DFT results

Formula, Symmetry, System, Functional, Vacuum work function [eV]
In2BiSe, "P-3m1, #164", (10-10) facet, r2SCAN+rVV10, 4.39